DFT results

Calculations on the band of the symmetric Si-H stretch of SiH3 bonded to Si (one mode per cell) at the reacting site after the step Si2H6(g) → Si2H5* + H* (at an adatom and the nearest rest atom (bare Si and bare Si)) on clean Si(111)-2×2 with adatoms (A_cell = 1.5 nm²) with PBEsol (remark: the product may have lower forms) yield a harmonic frequency ω of 2136 cm^-1.
Calculations on the band of the umbrella of CH3 bonded to N (2 modes per cell) at the reacting site after the step O-H* + O-Hf(C5H5)(NMe2)2* → (O)2Hf(C5H5)(NMe2)* + HNMe2 (earlier: HfCp(NMe2)3 binds at O-H and loses NMe2 as HNMe2) on amorphous SiO2 with 4.1 OH per nm² (1.5 nm² cell) with rev-vdW-DF2 (remark: such values missed their lab check in r2SCAN+rVV10; one small patch, and a learned potential made the glass; the product may have lower forms) yield a harmonic vibrational frequency (intensity-weighted average) of 1411 cm^-1.